r²SCAN+rVV10 run on polar orthorhombic (Pca21) HfO2 with Sc on 6.25% of the cation sites and compensating vacancies on 1.56% of the O sites, (111) film with εxx = εyy = +1% in the film plane, one Hf30Sc2O63 SQS supercell, homogeneous reversal, former spacer layers carrying the polarization afterwards and former polar layers acting as spacers (remark: not checked against measurements) finished: energy of the reversed state relative to the start, with the dopants left in place = 8.7 meV per formula unit, spontaneous polarization (half the charge switched along c) = 47.7 μC/cm², spontaneous polarization (normal to the film) = 27.4 μC/cm²
DFT-r2SCAN run on polar orthorhombic (Pca21) HfO2 with Sn on 6.25% of the cation sites, (001) film at +2% biaxial strain, one quasi-random Hf30Sn2O64 cell, uniform polarization reversal through the tetragonal structure (remark: not checked against measurements; the tetragonal structure is no minimum here, so the path may pass by others) finished: energy of the reversed state relative to the start, with the dopants left in place = 1.6 meV per formula unit, spontaneous polarization (half the charge switched along c) = 39.7 μC/cm²
DFT (LDA) run on ZrO2:(Zn,Mo) in the polar Pca2₁ phase, on 3.12% and 3.12% of cation sites respectively, zero stress, single Zr30ZnMoO64 SQS cell, homogeneous polarization switching with polar and spacer layers interchanged (remark: not checked against measurements) finished: energy of the reversed state relative to the start, with the dopants left in place = -1.0 meV per formula unit, spontaneous polarization (half the charge switched along c) = 55.6 μC/cm²
DFT (LDA) run on polar orthorhombic (Pca21) HfO2 with Ca on 3.12% of the cation sites and W on 3.12% of the cation sites, stress-free, one quasi-random Hf30CaWO64 cell, uniform polarization reversal with the polar and spacer layers swapping roles (remark: not checked against measurements) finished: energy of the reversed state relative to the start, with the dopants left in place = 0.2 meV per formula unit, spontaneous polarization (half the charge switched along c) = 56.4 μC/cm²
r²SCAN+rVV10 run on ZrO2:(Sc,Mo) in the polar Pca2₁ phase, on 6.25% and 3.12% of cation sites respectively, zero stress, single Zr29Sc2MoO64 SQS cell, homogeneous polarization switching with polar and spacer layers interchanged (remark: not checked against measurements) finished: energy of the reversed state relative to the start, with the dopants left in place = 1.9 meV per formula unit, spontaneous polarization (half the charge switched along c) = 53.0 μC/cm²
r²SCAN+rVV10 run on polar o-phase ZrO2 (Pca2_1) doped with Sc on 6.25% of cation sites, with 1.56% of the O sites vacant for charge compensation and a further 3.12% vacant uncompensated, cell relaxed to zero stress, single Zr30Sc2O61 SQS, all units switched together via the tetragonal structure (remark: not checked against measurements) finished: energy of the reversed state relative to the start, with the dopants left in place = 10.0 meV per formula unit, spontaneous polarization (half the charge switched along c) = 48.9 μC/cm²
r²SCAN+rVV10 run on polar orthorhombic (Pca21) HfO2 with Y on 6.25% of the cation sites and compensating vacancies on 1.56% of the O sites, (111) film with εxx = εyy = +1% in the film plane, one Hf30Y2O63 SQS supercell, homogeneous reversal, former spacer layers carrying the polarization afterwards and former polar layers acting as spacers (remark: not checked against measurements) finished: energy of the reversed state relative to the start, with the dopants left in place = 14.0 meV per formula unit, spontaneous polarization (half the charge switched along c) = 46.1 μC/cm², spontaneous polarization (normal to the film) = 26.5 μC/cm²
DFT-r2SCAN run on ZrO2:(Mg,Mo) in the polar Pca2₁ phase, on 6.25% and 6.25% of cation sites respectively, zero stress, single Zr28Mg2Mo2O64 SQS cell, homogeneous polarization switching with polar and spacer layers interchanged (remark: not checked against measurements) finished: energy of the reversed state relative to the start, with the dopants left in place = 4.7 meV per formula unit, spontaneous polarization (half the charge switched along c) = 48.0 μC/cm²
DFT (LDA) run on Hf0.5Zr0.5O2:(Sc,W) in the polar Pca2₁ phase, on 12.5% and 6.25% of cation sites respectively, zero stress, single Hf13Zr13Sc4W2O64 SQS cell, homogeneous polarization switching with polar and spacer layers interchanged (remark: not checked against measurements) finished: energy of the reversed state relative to the start, with the dopants left in place = -1.3 meV per formula unit, spontaneous polarization (half the charge switched along c) = 54.7 μC/cm²
DFT (LDA) run on wurtzite-type Zn0.67Mg0.33O containing Ce at 2.08% of cation sites and charge-balancing cation vacancies at 2.08% of cation sites, cell relaxed to zero stress, single Zn30Mg16CeO48 SQS, all units switched together via the layered hexagonal phase (remark: not checked against measurements) finished: energy of the reversed state relative to the start, with the dopants left in place = 0.4 meV per formula unit, spontaneous polarization (half the charge switched along c) = 87.9 μC/cm²
DFT-PBEsol run on HfO2:(Al,P) in the polar Pca2₁ phase, on 3.12% and 3.12% of cation sites respectively, zero stress, single Hf30AlPO64 SQS cell, homogeneous polarization switching with polar and spacer layers interchanged (remark: not checked against measurements; a more distorted form of the stress-free polar phase is lower) finished: energy of the reversed state relative to the start, with the dopants left in place = -13.0 meV per formula unit, spontaneous polarization (half the charge switched along c) = 45.1 μC/cm²
DFT-r2SCAN run on polar orthorhombic (Pca21) Hf0.5Zr0.5O2 with Al on 3.12% of the cation sites, Sc on 3.12% of the cation sites and compensating vacancies on 1.56% of the O sites, stress-free, one quasi-random Hf15Zr15AlScO63 cell, uniform polarization reversal with the polar and spacer layers swapping roles (remark: not checked against measurements) finished: energy of the reversed state relative to the start, with the dopants left in place = 20.6 meV per formula unit, spontaneous polarization (half the charge switched along c) = 44.5 μC/cm²